According to r2SCAN+rVV10, a shorted capacitor of polar (Pca21) Hf0.5Zr0.5O2 (001) between O-ended RuO2(100) electrodes (8 cation planes thick, ordered alloy, rutile RuO2 strained to fit the film, abrupt single-domain model, polarization counted from cubic fluorite, with 1/2 O added and 1/2 H added for each outermost cation at its top interface, polarized toward the top interface, at the interface that the polarization points toward) (remark: not checked against measurements; the film reconstructed here) has an areal density of contacts from the film's O to the electrode's Ru of 7.6 per nm², a shortest length of contacts from the film's O to the electrode's Ru of 1.85 Å, a mean length of contacts from the film's O to the electrode's Ru of 2.00 Å, an areal density of contacts from the film's Hf to the electrode's O of 3.8 per nm², a shortest length of contacts from the film's Hf to the electrode's O of 2.10 Å and a mean length of contacts from the film's Hf to the electrode's O of 2.26 Å.
According to r2SCAN ΔSCF on HSE06 geometries, a Si atom (bonded to 1 H at 1.67 Å, 1 O at 1.70 Å, 2 Si at 2.31 to 2.32 Å and 1 Ge at 2.36 Å; bonded to the added H; 2.5 Å into the Si0.5Ge0.5 from the interface) at interstitial H (charge -1; 3.3 Å into the Si0.5Ge0.5 from the interface) in a stack of SiO2 on Si0.5Ge0.5(001) pseudomorphic to Si (remark: atoms' shifts narrowly missed their lab check; one small model of the interface; the alloy is an ordered stand-in; the frozen core made Si's shifts 12% too large in test molecules) has a core-level Si 2p binding-energy shift (relative to the same atom without the defect) of -0.98 eV.
According to r2SCAN+rVV10 on rev-vdW-DF2 geometries, an ordered monolayer of the thiol C11H25NS (R-SH → RS* + H*, R = 11-aminoundecyl, H* on a surface anion) on bare AlN(10-10) surface (molecules packed at 3.24 per nm², 1 to a cell) (remark: this kind of calculation missed its lab check; such changes were mostly too negative) has a change in work function on coating (the step in the vacuum level, with no band bending) of -1.81 eV.
At the HSE06 ΔSCF level, an added F atom (bonded to 1 Si at 1.61 Å; 1.0 Å into the amorphous SiO2 from the Si0.5Ge0.5/SiO2 interface at the channel's upper face) at a Si dangling bond (backed by two Si and one Ge) with added F (charge 0; 0.2 Å into the amorphous SiO2 from the Si0.5Ge0.5/SiO2 interface at the channel's upper face) in a stack of HfO2/SiO2 on Si0.5Ge0.5(001) pseudomorphically strained to Si (remark: atoms' shifts narrowly missed their lab check; one small model of the interface; the alloy is an ordered stand-in) shows a core-level F 1s binding energy (from the valence band maximum of Si0.5Ge0.5, calibrated to one measured line) of 685.44 eV.
At the harmonic transition-state theory on optB88-vdW//rev-vdW-DF2 level, the reaction Ru(Me-amd)2(CO)2* → Ru(CH3NC(CH3)NCH2)(Me-amd)(CO)2* + H* on Ru(0001) precovered with 15.7 Zn per nm² (1.59 nm² cell, Me-amd: N,N'-dimethylacetamidinate) (remark: the same calculation in rev-vdW-DF2 missed its lab check on clean surfaces' barriers; may be too fast, as any rise to the separated fragments isn't counted) shows a log10 of the forward rate constant in s⁻¹ (200 °C) of -0.4, a log10 of the forward rate constant in s⁻¹ (300 °C) of 1.8, a log10 of the forward rate constant in s⁻¹ (400 °C) of 3.4 and a log10 of the reaction probability per collision from the gas (300 °C) of -10.5.
At the r2SCAN ΔSCF level, Nb on Zr's site next to interstitial F in monoclinic ZrO2 [P21/c] (charge 0, atom: F with 4 Zr at 2.15 to 2.74 Å and 7 O at 2.30 to 2.73 Å, part of the defect) (remark: such values missed their lab check, which had only other elements) shows a core-level F 1s binding-energy shift (relative to F on O's site at charge +1) of -1.97 eV, an initial-state part of the F 1s shift (relative to F on O's site at charge +1) of -1.73 eV and a final-state (screening) part of the F 1s shift (relative to F on O's site at charge +1) of -0.24 eV.
According to DFT-r2SCAN, an O atom (bonded to 2 Ga and 1 Zn; 1.81 Å from the defect) at interstitial H (charge -1; as a hydroxyl; nearest metals Ga at 2.3 Å, Zn at 2.4 Å, Ga at 2.6 Å, Ga at 3.1 Å and Zn at 3.2 Å) in amorphous Ga-Zn-O with Ga:Zn = 5:1 (remark: not checked against measurements; a learned potential made the glass; metals trap two of the electrons; without the cell's charged background, about 0.2 eV higher per unit of positive charge; with the core hole its sign may differ) has an initial-state O 1s binding-energy shift (relative to its element's mean in the defect-free film) of 0.10 eV and an initial-state O 1s binding-energy shift (relative to the same atom without the defect) of 0.07 eV.
At the PBEsol on r2SCAN geometries level, vacancy-assisted rhodium migration in W [Im-3m] (replacing tungsten, with a tungsten-site vacancy as its partner) (remark: the same calculation in r2SCAN missed its lab check on differences between solutes) shows an activation energy of diffusion with equilibrium vacancies of 4.50 eV and an activation energy of diffusion at a fixed vacancy concentration of 1.09 eV.